Relaxed structures from a DFT study of randomly placed Sn atoms on Si sites in NiSi (Pnma); 12.0 per 100 lattice sites, or 24% of the Si sites

They can include metastable forms, forms that only their symmetry keeps from distorting, and reference structures, such as a clean host or a free molecule. Many lattices were held, and may come from another functional. Learned potentials proposed many of the starting structures, and made any amorphous part.

A periodic cell (96 Ni, 73 Si and 23 Sn atoms), relaxed in PBEsol with the lattice free:
192
Lattice="-0.0062 6.7566 -11.5498 -10.6494 -6.7387 -5.7697 -10.6533 6.7491 5.7645" pbc="T T T"
Ni -10.674 -0.809 -15.474
Si -12.356 0.885 -14.906
Si -9.019 2.672 -14.014
Sn -14.368 2.674 -13.765
Ni -10.615 0.772 -13.455
Ni -5.374 4.374 -13.294
Ni -16.09 4.45 -13.283
Ni -10.533 4.471 -13.343
Ni -7.91 1.152 -12.843
Ni -13.322 0.686 -12.607
Ni -7.949 4.199 -12.621
Ni -13.313 4.618 -12.576
Sn -11.684 2.634 -12.109
Si -11.683 -0.839 -12.036
Si -6.229 2.598 -12.027
Si -17.089 6 -11.973
Si -11.583 5.968 -11.87
Si -6.279 5.827 -11.844
Si -9.82 -2.593 -11.099
Si -15.062 0.834 -11.09
Sn -9.586 0.824 -11.073
Si -15.035 4.363 -11.099
Si -9.607 4.285 -11.007
Si -4.339 4.264 -11.02
Ni -13.333 -0.8 -10.452
Ni -13.535 2.409 -10.509
Ni -13.394 6.046 -10.461
Ni -7.88 2.602 -10.437
Ni -7.993 5.881 -10.418
Ni -2.679 5.926 -10.385
Ni -18.713 5.963 -10.384
Ni -8.229 -1.037 -10.309
Ni -16.098 2.673 -9.96
Ni -10.793 -0.956 -9.758
Ni -5.308 2.467 -9.8
Ni -10.575 6.071 -9.768
Ni -10.568 2.602 -9.692
Ni -16.156 5.857 -9.706
Ni -5.329 5.977 -9.721
Si -12.35 -2.575 -9.184
Si -12.261 0.883 -9.177
Si -17.733 4.232 -9.153
Si -6.855 4.228 -9.229
Sn -12.322 4.267 -9.2
Si -17.678 7.681 -9.194
Si -6.998 0.737 -9.147
Si -1.704 4.237 -9.143
Si -12.296 7.575 -9.144
Si -7.039 7.601 -9.136
Si -14.17 -0.832 -8.276
Si -8.868 2.448 -8.26
Si -9.093 -0.88 -8.194
Si -3.633 2.488 -8.21
Si -3.601 5.922 -8.229
Si -19.6 6.002 -8.195
Si -14.382 5.983 -8.231
Si -8.932 5.992 -8.228
Sn -14.429 2.507 -8.126
Sn -14.297 9.363 -8.124
Sn -9.104 9.36 -8.136
Ni -10.519 -2.64 -7.777
Ni -5.095 4.212 -7.771
Ni -5.206 0.642 -7.623
Ni -10.574 1.009 -7.615
Ni -10.526 4.245 -7.552
Ni -15.981 4.363 -7.643
Ni -5.319 7.579 -7.611
Ni -15.997 7.656 -7.633
Ni -15.893 0.498 -7.508
Ni -10.694 7.457 -7.521
Ni -7.989 4.213 -7.239
Ni -10.679 11.006 -7.145
Ni -13.458 -2.424 -6.859
Ni -8.031 0.654 -6.938
Ni -13.246 0.806 -6.864
Ni -2.614 4.208 -6.922
Ni -18.781 4.325 -6.872
Ni -8.028 -2.488 -6.815
Ni -13.313 4.415 -6.782
Ni -13.222 7.449 -6.846
Ni -7.983 7.614 -6.843
Ni -13.226 11.179 -6.716
Ni -7.88 10.936 -6.602
Sn -6.348 2.5 -6.441
Sn -11.571 -0.907 -6.3
Sn -17.021 2.487 -6.295
Si -11.682 2.601 -6.313
Sn -6.351 5.799 -6.271
Si -6.303 9.274 -6.34
Sn -11.748 -4.2 -6.248
Si -6.278 -0.882 -6.234
Si -11.613 5.862 -6.192
Sn -17.092 6.016 -6.186
Si -11.702 9.216 -6.221
Si -11.555 12.749 -6.076
Si -15.129 -2.523 -5.252
Si -14.879 0.758 -5.305
Si -4.373 0.81 -5.313
Si -9.641 0.905 -5.311
Si -4.183 4.19 -5.29
Sn -9.45 4.276 -5.258
Si -14.907 7.623 -5.339
Si -9.749 7.637 -5.334
Si -9.642 -5.875 -5.215
Si -9.575 -2.549 -5.219
Si -14.973 4.258 -5.243
Si -9.617 10.919 -5.102
Ni -13.362 2.657 -4.763
Ni -8.047 -4.165 -4.662
Ni -7.978 -0.757 -4.699
Ni -2.674 2.448 -4.747
Ni -18.922 2.457 -4.674
Ni -7.937 9.142 -4.706
Ni -13.39 9.321 -4.674
Ni -13.535 -1.063 -4.636
Ni -7.939 2.322 -4.552
Ni -13.332 5.9 -4.649
Ni -13.449 -4.022 -4.535
Ni -8.061 6.228 -4.505
Ni -0.104 2.409 -4.051
Ni -10.758 2.566 -4.103
Ni -5.434 2.644 -4.094
Ni -10.866 9.242 -4.052
Ni -5.345 -0.974 -4.029
Ni -10.487 -0.9 -3.976
Ni -15.801 2.367 -3.982
Ni -5.266 5.827 -3.971
Ni -15.827 6.016 -3.958
Ni -10.816 6.022 -3.958
Ni -10.701 -4.164 -3.89
Ni -16.087 -0.723 -3.94
Sn -12.306 0.769 -3.468
Si -6.825 0.748 -3.354
Si -1.692 0.773 -3.38
Si -17.705 0.951 -3.382
Sn -17.516 4.118 -3.352
Si -12.348 4.212 -3.386
Si -7.02 4.342 -3.377
Si -12.452 7.622 -3.374
Si -7.096 -2.452 -3.331
Si -12.254 -2.403 -3.284
Si -6.766 7.612 -3.346
Si -8.824 -0.879 -2.473
Si -3.631 -0.946 -2.51
Si -9.104 5.933 -2.473
Si -14.423 -0.755 -2.42
Sn -3.739 2.434 -2.367
Si -19.68 2.454 -2.434
Si -14.163 5.873 -2.41
Sn -9.049 9.176 -2.39
Si -14.271 2.499 -2.35
Sn -9.022 2.523 -2.292
Ni -16.059 0.91 -1.829
Ni -10.737 4.329 -1.792
Ni -5.31 4.486 -1.801
Ni -10.798 7.498 -1.816
Ni -10.723 11.063 -1.787
Ni -5.269 0.471 -1.742
Ni -10.518 0.585 -1.716
Ni -15.749 4.266 -1.685
Ni -2.643 0.509 -1.101
Ni -7.852 0.576 -1.101
Ni -13.234 0.778 -1.114
Ni -13.224 4.166 -1.122
Ni -7.996 4.518 -1.098
Ni -7.936 7.288 -1.092
Ni -13.314 7.6 -1.122
Ni -18.581 1.017 -0.998
Si -11.575 2.442 -0.639
Sn -6.352 2.519 -0.633
Si -17.017 2.703 -0.487
Si -11.715 5.92 -0.473
Si -11.677 9.263 -0.548
Si -6.281 5.876 -0.309
Si -9.706 7.591 0.29
Si -9.495 0.772 0.396
Si -9.717 4.28 0.425
Si -4.236 0.805 0.522
Sn -15.101 0.963 0.535
Si -14.879 4.165 0.461
Ni -13.165 2.471 0.982
Ni -13.426 5.971 1.025
Ni -8.087 2.625 1.109
Ni -8.026 5.911 1.096
Ni -10.652 2.323 1.492
Ni -10.671 6.118 1.609
Ni -5.411 2.429 1.739
Ni -16.204 2.809 1.781
Si -6.879 4.218 2.298
Sn -12.078 4.238 2.372
Sn -8.962 5.856 3.452
Ni -10.664 7.571 3.961

A periodic cell (96 Ni, 73 Si and 23 Sn atoms), relaxed in PBEsol with the lattice free:
192
Lattice="0.0052 -0.0004 -11.3868 -10.5947 -10.2465 0.0045 -10.6109 10.2634 0.0049" pbc="T T T"
Si -14.909 -2.457 -11.102
Si -9.574 -2.571 -10.958
Si -4.448 -2.497 -10.901
Si -4.437 0.734 -10.93
Si -20.101 0.8 -10.937
Sn -15.024 0.828 -10.876
Si -9.577 0.846 -10.912
Si -9.526 4.257 -10.883
Si -14.978 4.385 -10.924
Sn -14.918 -6.027 -10.842
Sn -9.518 -6.041 -10.829
Sn -9.593 7.867 -10.797
Ni -13.3 -4.136 -10.566
Ni -13.301 -0.903 -10.479
Ni -13.454 2.665 -10.48
Ni -7.962 6.038 -10.388
Ni -7.983 -0.872 -10.317
Ni -18.44 -0.669 -10.277
Ni -18.474 2.426 -10.304
Ni -7.952 2.357 -10.305
Ni -7.887 -4.145 -10.243
Ni -2.733 -0.87 -10.247
Ni -2.809 2.235 -10.21
Ni -13.487 6.246 -10.209
Ni -16.029 -3.911 -9.807
Ni -10.477 -0.865 -9.743
Ni -10.392 2.574 -9.651
Ni -10.472 -4.155 -9.615
Ni -5.374 -4.23 -9.615
Ni -15.982 -1.045 -9.584
Ni -5.352 -0.855 -9.594
Ni -16.034 2.724 -9.646
Ni -10.582 -8.044 -9.544
Ni -5.347 2.269 -9.54
Ni -10.512 5.973 -9.524
Ni -10.722 9.648 -9.515
Sn -12.19 -6.038 -9.163
Si -7.013 -5.966 -9.052
Sn -12.207 0.895 -9.141
Sn -12.252 4.288 -9.127
Sn -6.916 4.27 -9.102
Si -17.686 -2.504 -9.027
Sn -12.217 -2.507 -9.035
Si -6.965 -2.489 -8.979
Si -17.505 0.888 -8.968
Si -12.264 7.755 -8.953
Si -7 0.736 -8.937
Si -1.783 0.793 -8.862
Si -8.911 -7.783 -8.068
Si -8.946 -0.86 -8.14
Si -3.576 -0.857 -8.07
Si -19.481 -0.721 -8.078
Si -14.341 2.527 -8.14
Sn -14.318 -4.229 -8.005
Si -8.886 -4.227 -8.013
Si -14.307 -0.828 -8.006
Si -8.854 2.442 -7.979
Si -3.666 2.439 -7.966
Si -14.326 5.996 -8.002
Si -8.906 6.025 -8.007
Ni -15.885 4.205 -7.561
Ni -10.459 7.847 -7.567
Ni -5.228 -2.376 -7.498
Ni -5.205 0.63 -7.458
Ni -15.869 0.876 -7.474
Ni -10.368 4.123 -7.453
Ni -10.629 -9.436 -7.417
Ni -10.464 -5.988 -7.368
Ni -15.997 -2.455 -7.447
Ni -10.445 -2.536 -7.352
Ni -5.204 4.165 -7.396
Ni -10.497 0.855 -7.318
Ni -7.98 -6.077 -6.859
Ni -13.269 4.063 -6.868
Ni -13.098 -6.089 -6.761
Ni -18.506 -2.502 -6.829
Ni -2.728 -2.519 -6.79
Ni -7.982 -2.377 -6.787
Ni -8.021 0.63 -6.756
Ni -18.384 0.886 -6.825
Ni -13.154 0.916 -6.813
Ni -13.156 -2.422 -6.677
Ni -2.611 0.802 -6.674
Ni -7.959 4.339 -6.743
Sn -6.378 -4.214 -6.271
Sn -11.659 5.956 -6.307
Si -6.332 6.002 -6.251
Si -11.558 -7.678 -6.166
Si -11.495 -4.258 -6.194
Si -1.009 -0.958 -6.171
Si -16.886 -0.832 -6.179
Sn -6.371 2.41 -6.164
Si -16.938 2.616 -6.197
Si -6.293 -0.864 -6.086
Si -11.525 -0.843 -6.113
Si -11.484 2.588 -6.145
Si -14.984 -2.545 -5.294
Si -9.56 7.675 -5.308
Si -9.581 -5.907 -5.221
Si -9.611 -2.573 -5.202
Si -4.39 -2.525 -5.219
Si -9.597 4.323 -5.178
Si -9.622 0.844 -5.121
Si -4.292 0.772 -5.134
Sn -20.186 0.882 -5.124
Sn -14.887 0.902 -5.079
Sn -14.919 4.34 -5.073
Sn -14.885 -5.911 -5.034
Ni -13.119 -4.056 -4.67
Ni -2.76 -1.033 -4.662
Ni -7.992 5.967 -4.675
Ni -7.941 -7.513 -4.579
Ni -13.268 -1.093 -4.606
Ni -18.521 -0.916 -4.642
Ni -8.004 -0.869 -4.56
Ni -2.644 2.553 -4.618
Ni -13.115 2.732 -4.613
Ni -8.076 -4.208 -4.483
Ni -8.098 2.548 -4.441
Ni -13.322 6.212 -4.413
Ni -16.151 -4.077 -3.988
Ni -10.717 6.127 -3.972
Ni -10.596 9.135 -3.959
Ni -10.603 -7.45 -3.907
Ni -10.585 -4.25 -3.926
Ni -16.017 -0.982 -3.91
Ni -10.516 -0.953 -3.918
Ni -5.413 -0.887 -3.905
Ni -10.547 2.685 -3.926
Ni -5.366 -4.066 -3.779
Ni -5.378 2.388 -3.774
Ni -16.149 2.619 -3.756
Si -12.248 -5.91 -3.412
Si -17.661 -2.539 -3.351
Sn -12.19 0.827 -3.399
Sn -1.596 0.756 -3.351
Si -17.645 0.873 -3.395
Si -6.959 -5.846 -3.309
Si -12.149 -2.53 -3.275
Si -7.037 -2.528 -3.25
Si -7.042 0.81 -3.272
Si -6.975 4.231 -3.349
Si -12.243 4.374 -3.295
Si -12.333 7.778 -3.183
Si -19.397 -0.886 -2.464
Si -8.909 -7.637 -2.387
Si -14.293 -0.858 -2.378
Si -3.736 -0.904 -2.424
Si -14.307 2.562 -2.396
Si -8.9 -4.253 -2.322
Sn -14.295 -4.193 -2.339
Si -8.898 -0.859 -2.335
Si -3.66 2.515 -2.325
Si -8.884 2.556 -2.289
Sn -8.993 5.96 -2.259
Si -14.259 6.06 -2.258
Ni -10.538 -5.869 -1.857
Ni -15.954 0.862 -1.883
Ni -10.482 -2.543 -1.758
Ni -15.975 -2.439 -1.801
Ni -5.318 0.774 -1.756
Ni -5.377 4.124 -1.787
Ni -10.61 8.011 -1.764
Ni -10.31 -9.65 -1.742
Ni -5.313 -2.529 -1.718
Ni -10.45 0.919 -1.651
Ni -10.602 4.049 -1.716
Ni -15.875 4.362 -1.748
Ni -13.133 -6.005 -1.218
Ni -7.802 -5.968 -1.179
Ni -18.467 0.897 -1.165
Ni -7.896 -2.543 -1.06
Ni -18.397 -2.432 -1.116
Ni -13.072 -2.384 -1.098
Ni -2.821 0.663 -1.055
Ni -7.911 0.789 -1.07
Ni -13.187 0.851 -1.12
Ni -13.336 4.191 -1.144
Ni -2.736 -2.382 -1.035
Ni -7.822 4.142 -0.98
Sn -11.615 -7.846 -0.585
Si -11.54 -4.218 -0.553
Si -16.913 -0.805 -0.551
Si -16.896 2.623 -0.578
Si -6.32 6.019 -0.598
Si -6.289 -4.238 -0.472
Si -11.486 -0.799 -0.506
Si -6.307 2.413 -0.475
Sn -11.682 6.011 -0.525
Si -6.3 -0.869 -0.441
Si -1.055 -0.747 -0.39
Si -11.604 2.526 -0.395

A periodic cell (96 Ni, 73 Si and 23 Sn atoms), relaxed in PBEsol with the lattice free:
192
Lattice="5.3526 0.0172 -11.4858 10.7073 6.7259 5.7332 5.3542 -13.4711 0.0213" pbc="T T T"
Si 6.343 -2.553 -11.097
Ni 8.032 -4.167 -10.37
Ni 7.791 -7.251 -10.325
Ni 5.102 -1.135 -9.761
Ni 10.539 -10.923 -9.712
Ni 10.793 -7.416 -9.621
Ni 10.767 -4.188 -9.617
Si 9.078 0.752 -9.15
Sn 8.934 -9.122 -9.076
Si 9.071 -5.798 -9.054
Si 9.132 -2.597 -9.064
Si 7.087 -4.125 -8.273
Si 12.322 -0.769 -8.163
Sn 12.45 -10.986 -8.078
Si 12.456 -7.497 -8.144
Si 6.884 -7.411 -8.059
Si 12.484 -4.137 -8.051
Sn 7.01 -0.956 -8.102
Ni 5.263 0.837 -7.734
Ni 10.958 -9.097 -7.549
Ni 16.204 -6.054 -7.518
Ni 10.809 -5.761 -7.524
Ni 5.309 -2.865 -7.541
Ni 10.775 -2.554 -7.537
Ni 10.71 0.819 -7.511
Ni 16.203 -9.193 -7.37
Ni 13.5 -2.252 -6.983
Ni 8.054 -5.625 -6.918
Ni 13.349 4.161 -6.852
Ni 7.701 -9.22 -6.785
Ni 13.342 -5.975 -6.802
Ni 8.191 -2.71 -6.774
Ni 13.343 0.848 -6.823
Ni 13.524 -9.098 -6.719
Ni 8.253 0.793 -6.705
Sn 9.616 -10.865 -6.266
Sn 15.03 -4.224 -6.275
Sn 4.336 -0.912 -6.329
Si 14.986 5.811 -6.289
Sn 9.555 -7.565 -6.215
Si 9.729 -0.899 -6.204
Si 15.124 -0.674 -6.249
Si 9.755 2.578 -6.222
Si 15.131 -7.538 -6.131
Si 9.803 -4.236 -6.131
Si 14.947 2.559 -6.119
Si 6.475 -5.883 -5.363
Si 16.997 1.084 -5.356
Si 11.807 -9.255 -5.269
Si 17.073 -6.003 -5.269
Si 6.389 -2.602 -5.275
Si 11.574 0.845 -5.316
Si 6.479 0.886 -5.283
Si 11.658 -5.942 -5.248
Sn 11.831 -2.48 -5.173
Si 17.032 -2.428 -5.171
Si 11.691 4.176 -5.236
Ni 18.676 -7.672 -4.666
Ni 13.378 -7.503 -4.66
Ni 18.555 -4.282 -4.668
Ni 8.029 -4.122 -4.656
Ni 8.008 -0.927 -4.659
Ni 13.417 -0.502 -4.694
Ni 13.232 2.427 -4.68
Ni 8.04 2.555 -4.689
Ni 2.626 -0.863 -4.628
Ni 7.735 -7.885 -4.517
Ni 13.292 -4.513 -4.518
Ni 7.908 -10.685 -4.441
Ni 16.045 -7.608 -3.957
Ni 5.327 -7.282 -4.025
Ni 5.498 -4.375 -3.994
Ni 16.102 -4.345 -3.952
Ni 5.449 -0.702 -4.02
Ni 16.062 -0.563 -4.049
Ni 10.618 2.524 -4.003
Ni 15.989 2.645 -3.995
Ni 10.731 -10.908 -3.93
Ni 10.821 -7.713 -3.934
Ni 10.718 -4.292 -3.9
Ni 10.567 -0.716 -3.931
Si 19.644 -5.939 -3.474
Sn 14.47 -2.475 -3.501
Si 14.394 -9.226 -3.421
Sn 9.006 -6.053 -3.354
Sn 3.825 -2.6 -3.397
Si 3.689 0.919 -3.401
Si 8.947 0.859 -3.366
Si 14.433 -5.967 -3.287
Si 9.063 -2.534 -3.309
Si 14.387 0.972 -3.293
Si 14.221 4.07 -3.338
Si 9.041 -9.228 -3.199
Si 17.77 -7.66 -2.462
Si 12.511 -7.566 -2.491
Si 7.026 -0.873 -2.458
Si 12.422 -0.732 -2.483
Si 12.334 2.507 -2.491
Si 7.051 2.594 -2.469
Si 7.112 -4.214 -2.401
Si 17.625 -4.225 -2.366
Si 7.114 -11.001 -2.285
Si 6.865 -7.669 -2.309
Si 12.458 -4.283 -2.337
Sn 1.585 -0.888 -2.288
Ni 10.965 -2.519 -2.022
Ni 10.845 0.872 -1.966
Ni 10.776 4.306 -1.898
Ni 10.75 -9.192 -1.795
Ni 10.966 -6.061 -1.769
Ni 16.085 -5.993 -1.818
Ni 5.457 -5.716 -1.762
Ni 5.397 0.838 -1.841
Ni 16.108 1.042 -1.816
Ni 5.539 -9.507 -1.577
Ni 5.507 -2.608 -1.631
Ni 16.047 -2.512 -1.608
Ni 13.438 -9.143 -1.281
Ni 18.697 -5.934 -1.349
Ni 13.502 -2.418 -1.169
Ni 7.853 0.854 -1.223
Ni 7.905 -6.015 -1.051
Ni 13.5 -5.971 -1.078
Ni 7.907 -2.52 -1.133
Ni 2.931 0.859 -1.124
Ni 13.403 0.91 -1.134
Ni 13.317 4.02 -1.135
Ni 8.082 -9.226 -0.992
Ni 2.767 -5.515 -1.029
Ni 2.805 -2.729 -0.976
Si 9.773 -10.936 -0.553
Sn 9.685 -4.246 -0.579
Sn 9.649 -0.832 -0.618
Sn 9.624 2.528 -0.553
Si 15.067 -7.657 -0.478
Sn 4.322 -7.568 -0.457
Si 14.998 -4.237 -0.501
Si 4.451 -0.905 -0.529
Si 15.099 -0.686 -0.539
Si 9.684 -7.496 -0.44
Si 4.513 -4.175 -0.298
Si 15.045 2.452 -0.345
Si 11.771 -5.924 0.416
Si 6.265 0.769 0.369
Si 11.644 0.853 0.408
Si 11.721 4.187 0.448
Sn 11.766 -9.254 0.548
Sn 17.072 -5.91 0.525
Si 6.354 -5.807 0.533
Sn 6.388 -12.766 0.583
Si 6.419 -9.304 0.623
Si 6.385 -2.536 0.566
Sn 11.821 -2.493 0.624
Si 16.801 -2.548 0.571
Ni 8.147 -11.016 1.002
Ni 2.84 -1.052 1.037
Ni 13.459 -0.48 1.034
Ni 13.22 2.375 1.025
Ni 7.934 -7.434 1.07
Ni 13.395 -4.462 1.118
Ni 13.435 -7.483 1.156
Ni 7.978 -4.192 1.247
Ni 7.885 -0.788 1.166
Ni 7.894 2.3 1.219
Ni 10.496 5.629 1.728
Ni 10.737 -7.304 1.813
Ni 5.337 -0.857 1.758
Ni 10.517 -0.661 1.818
Ni 5.34 2.27 1.766
Ni 10.641 2.548 1.794
Ni 10.667 -4.405 1.907
Ni 16.029 -4.245 1.925
Sn 9.168 -9.196 2.327
Si 9.055 -2.479 2.368
Sn 14.434 -2.461 2.389
Si 8.884 4.085 2.391
Si 8.98 -5.9 2.517
Si 14.401 -5.939 2.495
Si 8.931 0.834 2.507
Si 14.432 1.011 2.482
Si 12.474 -7.599 3.348
Si 12.345 2.58 3.285
Si 12.363 -4.312 3.39
Si 6.954 2.465 3.383
Sn 12.354 -0.657 3.478
Ni 10.71 -2.443 3.947
Ni 15.966 -5.773 4.04
Ni 10.619 1.107 3.98
Ni 10.564 4.023 3.964
Ni 13.427 -5.941 4.695
Ni 13.274 -2.702 4.748
Si 14.954 -4.216 5.386
